Calculations on C11b MoSi2 with DFT-PBE yield a formation energy from the elements of -0.49 eV atom⁻¹. As measured, MoSi2 (I4/mmm) has a formation enthalpy of -31.48 kcal/mol (298 K). With DFT-r2SCAN, we obtain for MgAuF3 (Pm-3m) a formation energy from the elements of -2.40 eV atom⁻¹. Calculations on TlMnO2F2 (C2/c) with PBE+U yield a formation energy from the elements of -1.95 eV atom⁻¹. Calculations on In3P2As (P3m1) (P3m1 site ordering, fraction of unlike pairs = 17%) with MACE-MPA-0+D3(BJ) (machine-learned potential) yield a formation energy from the elements of -0.18 eV atom⁻¹. Calculations on CuAlO2 (P4mm) with DFT-PBE yield a formation energy from the elements of -1.26 eV atom⁻¹. Calculations on NbWSe4 (P-6m2) with PBE+D3(BJ) yield a formation energy from the elements of -0.69 eV atom⁻¹. Calculations on ordered In1.5Al0.5NAs (C2) with DFT-r2SCAN yield a formation energy from the elements of -0.35 eV atom⁻¹. Calculations on PbSiC2 (R3m) with DFT-PBEsol yield a formation energy from the elements of 0.83 eV atom⁻¹. Calculations on Ba2Au3Sc3O8 (R32) with DFT-PBE yield a formation energy from the elements of -1.83 eV atom⁻¹. With DFT-PBEsol, we obtain for Ca2ScNbO6 (Pmm2) a formation energy from the elements of -3.11 eV atom⁻¹. Calculations on Ta3VS10 (P-4) with DFT-PBE (remark: doubtful: it relaxed to a cell whose proportions differ from the given one's by over 8%) yield a formation energy from the elements of -0.69 eV atom⁻¹. With optB88-vdW, we obtain for ordered W0.5Mo0.5Te2 (P-6m2) a formation energy from the elements of -0.11 eV atom⁻¹.